Relaxed structures from a DFT study of Mn on Al's site in LaAlO3 (R-3c)

They can include metastable forms and reference structures, such as a clean host or a free molecule. Learned potentials proposed many of the starting structures, and made any amorphous part.

A periodic cell (Al31La32MnO96, net moment 4 μB), relaxed in DD-r2SCAN (22.6% exact exchange):
160
Lattice="0 0 -13.0462 0 -12.3347 4.3487 -10.6821 6.1673 4.3487" pbc="T T T"
La -2.667 1.54 -11.959
O -1.383 -0.651 -11.931
O -0.192 -4.652 -9.764
O -1.292 -2.199 -9.759
La -5.333 0.012 -9.776
O -2.827 -0.001 -9.781
La -0.009 -0.019 -9.797
Al -5.341 -3.073 -8.686
Al -0.003 -3.097 -8.703
O -9.405 5.222 -7.692
O -1.385 -8.611 -7.64
O -4.05 -8.339 -7.576
O -2.494 -6.164 -7.613
O -4.054 -3.987 -7.646
O -6.724 -3.728 -7.574
O -1.383 -3.719 -7.571
La -8.013 -1.538 -7.599
O -5.153 -1.548 -7.583
La -2.667 -1.541 -7.608
O -6.72 0.637 -7.639
O -1.383 0.645 -7.633
O -9.399 0.902 -7.567
O -4.049 0.897 -7.579
O -7.826 3.067 -7.626
La -5.334 3.078 -7.613
Al -8.022 4.579 -6.554
Al -0.009 -9.246 -6.528
Al -2.672 -4.625 -6.523
Al -5.335 -0.004 -6.516
Al -0.009 -0.004 -6.516
O -1.28 -10.148 -5.464
O -3.959 -5.526 -5.47
O -6.628 -0.899 -5.457
O -1.285 -0.906 -5.47
O -9.313 3.66 -5.499
O -3.953 -9.899 -5.407
O -5.502 -7.713 -5.439
La -2.675 -7.707 -5.437
O -0.171 -7.704 -5.431
O -6.631 -5.279 -5.409
O -1.291 -5.268 -5.403
O -8.176 -3.09 -5.426
La -5.347 -3.085 -5.434
O -2.85 -3.085 -5.434
La -0.002 -3.086 -5.436
O -9.301 -0.654 -5.403
O -3.952 -0.64 -5.396
La -8.011 1.526 -5.437
O -5.502 1.532 -5.432
La -2.673 1.542 -5.433
Al -5.341 -6.173 -4.354
Al -5.34 3.075 -4.351
Al -2.661 -10.793 -4.347
Al -0.004 -6.159 -4.344
Al -8.014 -1.549 -4.338
Al -2.672 -1.542 -4.348
O -2.499 -9.248 -3.263
O -4.053 -7.064 -3.29
O -10.503 -4.639 -3.252
La -8.008 -4.646 -3.269
O -5.173 -4.626 -3.269
La -2.67 -4.625 -3.262
O -6.728 -2.441 -3.28
O -1.392 -2.444 -3.299
La -10.68 -0.001 -3.26
O -7.849 -0.002 -3.256
La -5.342 0.003 -3.259
O -2.493 0.001 -3.261
O -9.396 2.188 -3.288
O -4.052 2.185 -3.292
O -10.502 4.633 -3.282
La -8.011 4.605 -3.279
La -0.002 -9.228 -3.249
O -6.72 -6.828 -3.246
O -1.385 -6.81 -3.227
O -9.402 -2.187 -3.229
O -4.059 -2.178 -3.226
O -6.724 2.433 -3.232
Al -2.672 -7.709 -2.173
Al -5.335 -3.079 -2.179
Al -0.009 -3.079 -2.179
Al -8.013 1.542 -2.173
Al -2.671 1.541 -2.172
O -8.24 -6.287 -1.16
O -0.17 -10.792 -1.077
O -3.958 -8.608 -1.12
O -6.625 -8.381 -1.067
O -1.291 -8.354 -1.056
La -5.341 -6.19 -1.097
O -2.845 -6.17 -1.084
La -0.01 -6.162 -1.082
O -6.61 -4.004 -1.138
O -1.295 -3.981 -1.117
O -9.305 -3.696 -1.059
O -3.96 -3.729 -1.062
La -8.014 -1.521 -1.068
O -5.523 -1.549 -1.065
La -2.676 -1.542 -1.088
O -0.191 -1.535 -1.113
O -3.96 0.636 -1.125
O -9.302 0.651 -1.114
O -6.63 0.896 -1.059
O -8.177 3.086 -1.09
La -5.346 3.085 -1.086
Al -0.003 -9.245 0.007
Mn -8.013 -4.625 0.001
Al -2.682 -4.626 0
Al -5.341 0.014 0.008
Al -0.002 -0.01 -0.009
O -1.385 -9.892 1.124
O -5.172 -7.714 1.084
La -2.669 -7.711 1.09
O -6.721 -5.555 1.061
O -1.391 -5.519 1.061
O -4.063 -5.27 1.117
O -9.415 -5.247 1.14
La -5.335 -3.065 1.102
O -2.516 -3.082 1.086
La -0.011 -3.095 1.081
O -9.401 -0.87 1.069
O -4.052 -0.885 1.063
O -10.524 1.552 1.085
La -8.014 1.558 1.09
O -5.152 1.568 1.069
O -6.725 3.738 1.056
O -9.397 3.983 1.11
O -7.786 -2.964 1.162
O -6.713 -0.577 1.152
Al -5.334 -6.172 2.181
Al -0.008 -6.172 2.181
Al -8.004 -1.495 2.208
Al -2.672 -1.542 2.175
O -6.624 -7.063 3.231
O -1.293 -7.079 3.229
O -9.306 -2.423 3.249
O -3.961 -2.432 3.235
O -6.626 2.182 3.221
O -1.29 -11.431 3.299
O -2.849 -9.254 3.266
La 0 -9.252 3.263
O -9.298 -6.81 3.282
O -3.959 -6.807 3.293
La -8.018 -4.605 3.271
O -5.523 -4.611 3.254
La -2.677 -4.624 3.264
O -6.621 -2.138 3.345
O -8.2 0.017 3.279
O -9.306 2.447 3.293
La -8.013 4.622 3.253
Al -8.012 -7.702 4.34
Al -2.672 -7.709 4.35
Al -8.013 1.542 4.35
La -10.679 -6.166 5.436
O -7.85 -6.16 5.428
La -5.343 -6.166 5.436
O -9.395 -3.972 5.411
O -10.524 -1.537 5.441
Al -5.336 -9.246 6.519
Al -8.013 -4.625 6.524
O -9.302 -5.523 7.576

A periodic cell (Al31La32MnO96, charge -1, net moment 5 μB), relaxed in DD-r2SCAN (22.6% exact exchange):
160
Lattice="0 0 -13.0462 0 -12.3347 4.3487 -10.6821 6.1673 4.3487" pbc="T T T"
O -1.248 -7.088 -9.782
O -0.173 -4.642 -9.773
O -3.928 -2.438 -9.78
O -1.261 -2.181 -9.786
La -5.334 0.005 -9.781
O -2.825 0.002 -9.789
O -6.59 2.164 -9.781
Al -5.341 -3.078 -8.691
Al -0.004 -3.092 -8.7
Al -2.68 1.54 -8.694
O -9.433 5.217 -7.663
O -1.438 -8.63 -7.615
O -2.501 -6.168 -7.609
La -0.001 -6.159 -7.613
O -4.08 -3.991 -7.613
O -1.417 -3.721 -7.609
O -5.174 -1.55 -7.585
La -2.677 -1.549 -7.609
O -6.766 0.621 -7.607
O -1.476 0.618 -7.579
O -4.111 0.913 -7.625
O -7.835 3.072 -7.616
Al -0.03 -9.225 -6.549
Al -2.672 -4.625 -6.524
Al -5.342 0 -6.522
Al -0.038 -0.012 -6.497
Al -8.02 4.588 -6.549
O -0.2 -7.665 -5.465
O -3.926 -5.547 -5.456
O -9.254 -0.626 -5.461
O -9.282 3.66 -5.461
O -1.269 -10.156 -5.426
O -3.928 -9.886 -5.441
La -8.011 -7.701 -5.437
O -5.494 -7.714 -5.431
La -2.68 -7.708 -5.436
O -6.601 -5.27 -5.442
O -1.263 -5.236 -5.425
O -8.156 -3.082 -5.44
La -5.349 -3.086 -5.437
O -2.843 -3.082 -5.437
O -6.592 -0.9 -5.427
O -1.254 -0.931 -5.425
O -3.918 -0.622 -5.438
La -8.008 1.534 -5.436
O -5.495 1.541 -5.44
La -2.678 1.547 -5.432
Al -5.337 -6.165 -4.354
Al -0.007 -6.16 -4.351
Al -8.016 -1.538 -4.354
Al -2.671 -1.541 -4.348
Al -5.336 3.077 -4.345
La -5.336 -9.245 -3.26
O -2.523 -9.249 -3.261
O -4.08 -7.068 -3.261
O -6.744 -6.804 -3.27
O -1.415 -6.803 -3.26
O -10.535 -4.637 -3.266
O -5.147 -4.608 -3.315
La -2.664 -4.629 -3.265
O -1.425 -2.461 -3.259
O -6.764 -2.437 -3.264
O -9.464 -2.151 -3.32
O -4.089 -2.152 -3.272
O -7.866 0.002 -3.262
La -5.35 0.003 -3.26
O -2.5 -0.001 -3.26
O -9.428 2.178 -3.256
O -4.08 2.153 -3.272
O -6.755 2.441 -3.264
O -10.536 4.614 -3.266
La -8.013 -4.625 -3.232
Al -2.671 -7.709 -2.174
Al -5.305 -3.071 -2.2
Al 0 -3.083 -2.175
Al -8.012 1.542 -2.174
Al -2.671 1.542 -2.173
O -8.235 -6.285 -1.167
O -6.458 -3.988 -1.162
O -9.336 -3.599 -1.169
O -3.927 -8.614 -1.088
O -6.591 -8.356 -1.083
O -1.262 -8.35 -1.087
La -10.677 -6.164 -1.076
La -5.347 -6.164 -1.076
O -2.819 -6.168 -1.087
La -0.007 -6.172 -1.088
O -1.231 -3.996 -1.071
O -3.866 -3.701 -1.118
La -8.012 -1.547 -1.076
O -5.489 -1.529 -1.082
La -2.666 -1.534 -1.088
O -0.169 -1.533 -1.111
O -9.269 0.643 -1.084
O -3.926 0.638 -1.088
O -6.597 0.906 -1.092
La -10.675 3.081 -1.088
O -8.158 3.082 -1.086
La -5.341 3.076 -1.083
O -0.195 -10.809 -1.033
Al -0.006 -9.252 0.006
Mn -8.012 -4.625 0
Al -2.663 -4.623 -0.003
Al -5.339 0.009 0.004
Al -0.002 -0.005 -0.005
Al -8.008 4.623 0.006
O -1.416 -9.871 1.108
O -5.143 -7.752 1.117
La -8.013 -7.703 1.077
La -2.663 -7.709 1.088
O -1.415 -5.532 1.093
O -4.074 -5.261 1.078
La -10.678 -3.086 1.077
La -5.347 -3.086 1.077
O -2.517 -3.085 1.092
La -0.008 -3.087 1.084
O -9.434 -0.894 1.084
O -4.082 -0.901 1.089
O -6.742 -0.576 1.113
O -1.414 -0.644 1.083
O -10.529 1.543 1.092
La -2.67 1.534 1.089
La -8.016 1.55 1.089
O -5.169 1.56 1.076
O -6.771 3.711 1.113
O -9.432 3.985 1.079
O -6.689 -5.651 1.17
O -9.566 -5.262 1.163
O -7.79 -2.965 1.168
Al -5.313 -6.193 2.201
Al -0.001 -6.167 2.174
Al -8.005 -1.503 2.201
Al -2.671 -1.541 2.175
Al -5.342 3.085 2.176
La -8.012 -4.625 3.233
O -1.263 -11.426 3.265
O -2.841 -9.249 3.261
O -6.561 -7.099 3.321
O -9.261 -6.813 3.265
O -3.905 -6.787 3.267
O -5.489 -4.614 3.267
La -2.673 -4.617 3.261
O -9.28 -2.446 3.271
O -6.592 -2.132 3.315
O -8.19 0.012 3.269
O -9.258 2.464 3.259
Al -2.671 -7.709 4.349
Al -8.012 1.542 4.349
O -4.095 -8.329 5.434
La -10.676 -6.164 5.438
O -7.869 -6.169 5.441
La -5.348 -6.162 5.438
O -9.423 -3.98 5.442
O -6.751 -3.728 5.437
O -10.531 -1.536 5.432
La -8.014 -1.549 5.438
O -9.435 0.92 5.433
Al -8.012 -4.625 6.524
O -9.274 -5.522 7.61
La -10.677 -3.088 7.609

A periodic cell (Al31La32MnO96, charge +1, net moment 3 μB), relaxed in r2SCAN:
160
Lattice="0 0 -13.1111 0 -12.3986 4.3704 -10.7375 6.1993 4.3704" pbc="T T T"
O -1.417 -0.643 -12.016
O -1.262 -7.11 -9.832
La -2.677 -4.648 -9.827
O -0.153 -4.649 -9.831
O -1.267 -2.194 -9.833
La -5.366 0.003 -9.829
O -2.831 0.001 -9.834
La -0.031 -0.013 -9.842
Al 0.001 -12.398 -8.738
Al 0 -3.098 -8.74
Al -2.683 1.55 -8.74
O -1.428 -8.663 -7.651
La -0.002 -6.195 -7.651
O -4.105 -4.013 -7.654
O -4.104 0.906 -7.652
La -5.364 3.093 -7.653
La -5.368 -6.201 -7.642
O -2.526 -6.2 -7.644
O -1.417 -3.738 -7.645
O -5.217 -1.554 -7.646
La -2.692 -1.553 -7.645
La -8.053 -1.548 -7.642
O -6.791 0.635 -7.648
O -1.414 0.64 -7.646
O -7.892 3.094 -7.648
O -9.469 5.29 -7.642
Al -0.021 -9.29 -6.57
Al -2.685 -4.65 -6.555
Al -5.37 0 -6.555
Al -8.051 4.627 -6.57
Al -0.019 -0.013 -6.54
O -1.252 -10.206 -5.455
O -3.945 -9.94 -5.466
O -0.152 -7.754 -5.466
O -5.527 -7.749 -5.458
La -2.691 -7.745 -5.465
O -9.318 -5.555 -5.459
O -3.953 -5.557 -5.461
O -6.637 -5.29 -5.459
O -1.267 -5.291 -5.458
O -8.207 -3.1 -5.461
La -5.367 -3.099 -5.468
O -2.844 -3.1 -5.464
La -0.003 -3.107 -5.457
O -6.632 -0.909 -5.455
O -1.265 -0.916 -5.459
O -9.317 -0.643 -5.462
O -3.948 -0.636 -5.463
La -8.055 1.543 -5.465
O -5.526 1.556 -5.468
La -2.689 1.551 -5.459
O -9.315 3.747 -5.463
Al -5.371 -6.198 -4.367
Al 0 -6.201 -4.37
Al -8.054 -1.552 -4.367
Al -2.685 -1.55 -4.37
Al -5.37 3.101 -4.37
O -2.535 -9.301 -3.275
La -0.027 -9.279 -3.268
O -4.106 -7.106 -3.275
O -6.793 -6.835 -3.266
O -1.416 -6.849 -3.279
O -10.576 -4.651 -3.263
La -2.681 -4.651 -3.281
La -8.054 -4.65 -3.305
O -5.218 -4.647 -3.27
O -6.793 -2.467 -3.265
O -1.423 -2.464 -3.276
O -9.476 -2.196 -3.273
O -4.105 -2.184 -3.281
O -7.902 -0.004 -3.272
La -5.367 0.008 -3.283
O -2.526 0 -3.275
La -0.003 -0.001 -3.271
O -9.469 2.197 -3.278
O -4.103 2.192 -3.281
O -6.786 2.454 -3.278
La -8.058 4.616 -3.268
O -10.578 4.66 -3.281
Al -2.685 -7.749 -2.185
Al -5.351 -3.086 -2.2
Al -0.001 -3.099 -2.184
Al -8.054 1.55 -2.185
Al -2.685 1.55 -2.185
O -0.152 -10.852 -1.099
O -3.954 -8.649 -1.091
O -6.642 -8.378 -1.086
O -1.265 -8.393 -1.095
O -8.235 -6.183 -1.085
La -5.343 -6.219 -1.101
O -2.835 -6.197 -1.094
La -0.006 -6.193 -1.087
O -6.634 -4.038 -1.082
O -1.266 -4.005 -1.087
O -9.292 -3.724 -1.082
O -3.956 -3.739 -1.093
O -5.53 -1.561 -1.088
La -8.049 -1.517 -1.101
La -2.678 -1.547 -1.095
O -0.153 -1.546 -1.094
O -9.321 0.646 -1.092
O -3.953 0.638 -1.095
O -6.639 0.903 -1.091
O -8.206 3.103 -1.097
La -5.369 3.095 -1.089
Al 0.001 -9.3 -0.002
Mn -8.054 -4.649 0.001
Al -2.687 -4.649 0.001
Al -5.371 -0.001 0
O -1.417 -9.941 1.092
La -2.679 -7.754 1.096
O -5.218 -7.744 1.097
O -6.816 -5.575 1.084
O -1.425 -5.559 1.096
O -9.474 -5.261 1.083
O -4.118 -5.292 1.086
O -7.872 -3.116 1.086
La -5.339 -3.087 1.102
O -2.539 -3.101 1.094
La -0.004 -3.103 1.09
O -9.466 -0.921 1.087
O -4.103 -0.905 1.093
O -6.793 -0.648 1.094
O -10.582 1.544 1.099
O -5.217 1.549 1.091
La -2.693 1.548 1.088
La -8.053 1.557 1.096
O -6.791 3.742 1.092
O -9.476 4.009 1.086
Al -5.349 -6.208 2.201
Al -0.001 -6.199 2.186
Al -8.056 -1.527 2.201
Al -2.685 -1.55 2.186
Al -5.37 3.1 2.186
O -1.265 -11.486 3.285
O -2.844 -9.298 3.275
La -0.002 -9.297 3.272
O -6.632 -7.103 3.274
O -9.315 -6.832 3.266
O -3.943 -6.835 3.281
La -8.054 -4.649 3.306
O -5.532 -4.648 3.264
O -9.314 -2.464 3.267
O -3.953 -2.456 3.276
O -6.639 -2.19 3.273
O -8.216 0.005 3.279
O -6.632 2.188 3.278
O -9.317 2.464 3.279
La -8.055 4.647 3.272
Al -8.054 -7.747 4.369
Al -2.685 -7.749 4.371
Al -5.371 -3.1 4.369
Al -8.054 1.55 4.371
O -4.108 -8.388 5.463
O -7.901 -6.199 5.462
O -9.471 -4.009 5.46
O -6.79 -3.744 5.46
O -10.581 -1.55 5.459
O -9.476 0.912 5.464
Al -8.054 -4.649 6.556

A periodic cell (Al31La32MnO96, net moment 4 μB), relaxed in r2SCAN:
160
Lattice="0 0 -13.1111 0 -12.3986 4.3704 -10.7375 6.1993 4.3704" pbc="T T T"
O -1.392 -0.646 -11.987
La -2.679 1.547 -12.019
O -0.207 -4.678 -9.811
O -1.295 -2.202 -9.805
La -5.359 0.012 -9.825
O -2.853 -0.001 -9.83
La -0.008 -0.018 -9.846
Al -5.369 -3.089 -8.73
Al -0.003 -3.114 -8.747
O -1.395 -8.667 -7.683
O -2.491 -6.196 -7.652
O -4.077 -4.019 -7.689
O -6.757 0.629 -7.682
O -1.393 0.639 -7.674
O -7.849 3.082 -7.665
La -5.359 3.095 -7.652
O -9.455 5.236 -7.737
O -4.073 -8.37 -7.609
O -6.761 -3.738 -7.609
O -1.393 -3.727 -7.604
O -5.164 -1.557 -7.619
La -8.053 -1.547 -7.637
La -2.68 -1.55 -7.646
O -9.45 0.918 -7.6
O -4.072 0.911 -7.614
Al -0.011 -9.294 -6.563
Al -2.685 -4.649 -6.556
Al -8.063 4.6 -6.589
Al -5.362 -0.004 -6.549
Al -0.011 -0.006 -6.547
O -1.282 -10.211 -5.494
O -5.545 -7.755 -5.464
La -2.689 -7.747 -5.464
O -0.185 -7.745 -5.459
O -3.976 -5.566 -5.503
O -8.23 -3.107 -5.453
La -5.375 -3.101 -5.462
O -2.88 -3.101 -5.462
La -0.001 -3.103 -5.464
O -6.659 -0.914 -5.487
O -1.288 -0.923 -5.502
La -8.053 1.533 -5.464
O -5.544 1.54 -5.46
La -2.687 1.55 -5.46
O -9.358 3.665 -5.532
O -3.969 -9.941 -5.432
O -6.662 -5.297 -5.434
O -1.294 -5.286 -5.427
O -9.346 -0.649 -5.427
O -3.968 -0.632 -5.42
Al -2.674 -10.849 -4.369
Al -5.368 -6.205 -4.376
Al -0.003 -6.191 -4.366
Al -8.054 -1.557 -4.359
Al -2.685 -1.55 -4.37
Al -5.367 3.091 -4.374
O -2.498 -9.296 -3.28
La 0 -9.277 -3.267
O -4.076 -7.11 -3.31
O -6.757 -6.851 -3.257
O -10.542 -4.665 -3.267
La -8.047 -4.67 -3.281
O -5.185 -4.648 -3.288
La -2.683 -4.65 -3.279
O -6.765 -2.463 -3.3
O -1.402 -2.468 -3.32
La -10.733 -0.001 -3.277
O -7.877 -0.002 -3.273
La -5.369 0.004 -3.276
O -2.49 0.001 -3.278
O -9.447 2.19 -3.307
O -4.076 2.186 -3.313
La -8.052 4.631 -3.298
O -10.542 4.658 -3.301
O -1.395 -6.835 -3.24
O -9.453 -2.19 -3.242
O -4.082 -2.177 -3.238
O -6.761 2.455 -3.246
Al -2.685 -7.749 -2.185
Al -5.36 -3.094 -2.192
Al -0.008 -3.095 -2.191
Al -8.054 1.55 -2.185
Al -2.685 1.549 -2.183
O -8.303 -6.324 -1.166
O -6.639 -4.038 -1.151
O -0.185 -10.85 -1.081
O -3.975 -8.663 -1.129
O -6.656 -8.413 -1.069
O -1.294 -8.389 -1.059
La -5.37 -6.221 -1.102
O -2.872 -6.202 -1.09
La -0.011 -6.194 -1.088
O -1.298 -4.011 -1.126
O -9.348 -3.703 -1.059
O -3.977 -3.739 -1.066
O -5.565 -1.558 -1.068
La -8.055 -1.531 -1.071
La -2.69 -1.55 -1.094
O -0.206 -1.542 -1.121
O -9.346 0.644 -1.123
O -3.977 0.628 -1.136
O -6.66 0.91 -1.062
O -8.231 3.102 -1.096
La -5.374 3.101 -1.093
Al -0.002 -9.293 0.006
Mn -8.054 -4.649 0.001
Al -2.696 -4.65 0
Al -5.367 0.014 0.007
Al -0.002 -0.011 -0.01
O -1.394 -9.932 1.133
O -5.185 -7.753 1.09
La -2.681 -7.751 1.095
O -6.759 -5.596 1.06
O -1.401 -5.557 1.062
O -4.088 -5.288 1.125
La -5.362 -3.081 1.106
O -2.517 -3.098 1.09
La -0.011 -3.112 1.085
O -9.452 -0.885 1.07
O -4.075 -0.898 1.065
O -10.564 1.56 1.091
La -8.055 1.567 1.095
O -5.163 1.578 1.071
O -6.761 3.749 1.057
O -9.449 4.014 1.118
O -9.468 -5.261 1.152
O -7.805 -2.975 1.167
O -6.75 -0.565 1.163
Al -5.359 -6.204 2.193
Al -0.007 -6.204 2.191
Al -8.045 -1.5 2.219
Al -2.685 -1.55 2.186
O -6.655 -7.109 3.243
O -1.297 -7.128 3.24
O -3.978 -2.454 3.248
O -6.657 2.182 3.231
O -1.293 -11.479 3.32
O -2.88 -9.302 3.283
La 0.001 -9.301 3.278
O -9.343 -6.836 3.301
O -3.975 -6.831 3.313
La -8.06 -4.629 3.283
O -5.566 -4.634 3.268
La -2.691 -4.647 3.28
O -9.35 -2.447 3.258
O -8.258 0.018 3.296
O -9.351 2.47 3.312
La -8.054 4.647 3.268
O -6.652 -2.136 3.368
Al -8.053 -7.742 4.36
Al -2.685 -7.749 4.371
Al -8.054 1.55 4.371
O -9.446 -4.002 5.435
La -10.732 -6.198 5.463
O -7.877 -6.192 5.454
La -5.371 -6.197 5.463
O -10.563 -1.544 5.465
Al -5.363 -9.294 6.55
Al -8.054 -4.649 6.556
O -9.347 -5.561 7.61

A periodic cell (Al31La32MnO96, charge -1, net moment 5 μB), relaxed in r2SCAN:
160
Lattice="0 0 -13.1111 0 -12.3986 4.3704 -10.7375 6.1993 4.3704" pbc="T T T"
O -0.185 -4.668 -9.819
La -2.686 -4.64 -9.834
O -3.946 -2.459 -9.829
O -1.264 -2.186 -9.834
La -5.361 0.004 -9.829
O -2.849 0.002 -9.837
O -6.619 2.164 -9.831
Al -5.369 -3.094 -8.735
Al -0.004 -3.107 -8.743
Al -2.694 1.549 -8.737
O -1.451 -8.686 -7.653
La 0 -6.19 -7.651
O -4.105 -4.022 -7.654
O -4.138 0.926 -7.664
O -7.861 3.089 -7.655
O -9.484 5.235 -7.704
O -2.501 -6.2 -7.648
O -6.789 -3.74 -7.645
O -1.428 -3.73 -7.644
O -5.189 -1.559 -7.622
La -2.691 -1.557 -7.646
O -6.808 0.613 -7.645
O -1.489 0.613 -7.615
Al -0.03 -9.273 -6.581
Al -2.686 -4.649 -6.556
Al -5.37 0 -6.554
Al -8.061 4.611 -6.581
Al -0.038 -0.012 -6.529
O -1.268 -10.217 -5.452
O -3.943 -9.928 -5.469
O -5.534 -7.756 -5.455
La -8.053 -7.74 -5.464
La -2.694 -7.748 -5.464
O -0.212 -7.705 -5.493
O -3.943 -5.586 -5.486
O -6.632 -5.29 -5.468
O -8.207 -3.098 -5.467
La -5.378 -3.103 -5.464
O -2.871 -3.098 -5.464
O -6.621 -0.914 -5.453
O -1.254 -0.948 -5.454
O -9.296 -0.621 -5.49
O -3.932 -0.614 -5.464
La -8.05 1.542 -5.464
O -5.535 1.55 -5.468
La -2.692 1.555 -5.459
O -9.327 3.669 -5.492
O -1.266 -5.254 -5.45
Al -5.365 -6.197 -4.375
Al -0.006 -6.192 -4.373
Al -8.058 -1.546 -4.375
Al -2.685 -1.549 -4.37
Al -5.364 3.094 -4.367
La -5.362 -9.293 -3.276
O -2.527 -9.297 -3.277
O -4.105 -7.111 -3.278
O -6.784 -6.827 -3.281
O -1.426 -6.831 -3.275
O -10.577 -4.661 -3.279
La -2.678 -4.654 -3.281
O -5.163 -4.629 -3.335
O -6.805 -2.459 -3.278
O -1.438 -2.485 -3.276
O -9.519 -2.154 -3.337
O -4.116 -2.151 -3.286
O -7.898 0.003 -3.279
La -5.378 0.004 -3.276
O -2.499 0 -3.276
O -9.481 2.183 -3.272
O -4.105 2.155 -3.29
O -6.794 2.462 -3.279
O -10.578 4.641 -3.285
La -8.054 -4.649 -3.244
Al -2.685 -7.749 -2.185
Al -5.332 -3.087 -2.211
Al 0 -3.099 -2.186
Al -8.054 1.55 -2.185
Al -2.684 1.55 -2.184
O -8.292 -6.316 -1.17
O -6.489 -4.023 -1.167
O -9.375 -3.608 -1.172
O -3.945 -8.667 -1.094
O -6.622 -8.388 -1.085
O -1.265 -8.386 -1.092
La -10.732 -6.196 -1.08
La -5.375 -6.196 -1.081
O -2.843 -6.2 -1.092
La -0.008 -6.205 -1.093
O -1.232 -4.025 -1.076
O -3.882 -3.712 -1.125
La -8.054 -1.556 -1.08
O -5.53 -1.541 -1.084
La -2.679 -1.542 -1.093
O -0.181 -1.54 -1.118
O -9.314 0.639 -1.09
O -3.942 0.631 -1.096
O -6.627 0.918 -1.097
La -10.729 3.096 -1.093
O -8.21 3.098 -1.091
La -5.37 3.091 -1.088
O -0.208 -10.868 -1.035
Al -0.005 -9.301 0.006
Mn -8.054 -4.649 0
Al -2.677 -4.647 -0.003
Al -5.367 0.009 0.004
Al -0.001 -0.005 -0.005
Al -8.05 4.647 0.006
O -1.427 -9.912 1.117
O -5.159 -7.792 1.124
La -8.054 -7.742 1.081
La -2.676 -7.75 1.094
O -1.428 -5.569 1.1
O -4.102 -5.28 1.083
La -10.733 -3.102 1.081
La -5.376 -3.102 1.081
O -2.521 -3.101 1.097
La -0.009 -3.103 1.089
O -9.485 -0.91 1.086
O -4.106 -0.913 1.094
O -6.781 -0.569 1.122
O -1.425 -0.64 1.09
La -2.684 1.541 1.094
O -10.573 1.55 1.099
La -8.058 1.559 1.094
O -5.185 1.569 1.079
O -6.812 3.722 1.12
O -9.487 4.015 1.084
O -6.732 -5.69 1.173
O -9.619 -5.275 1.168
O -7.815 -2.982 1.171
Al -5.34 -6.225 2.212
Al 0 -6.199 2.185
Al -8.046 -1.511 2.212
Al -2.685 -1.549 2.186
Al -5.37 3.101 2.187
La -8.054 -4.649 3.245
O -1.266 -11.476 3.284
O -2.87 -9.297 3.278
O -6.589 -7.144 3.338
O -1.249 -7.137 3.279
O -9.303 -6.839 3.279
O -3.919 -6.812 3.284
O -5.53 -4.637 3.28
O -9.324 -2.471 3.282
O -6.624 -2.134 3.334
O -8.246 0.012 3.285
O -9.3 2.487 3.276
Al -2.685 -7.749 4.371
Al -8.054 1.55 4.371
O -4.122 -8.361 5.463
La -10.73 -6.195 5.465
O -7.9 -6.2 5.468
La -5.377 -6.193 5.465
O -9.476 -4.008 5.469
La -8.055 -1.558 5.465
O -10.574 -1.542 5.456
O -9.489 0.937 5.462
Al -8.054 -4.649 6.556
O -9.318 -5.558 7.646
La -10.731 -3.105 7.647
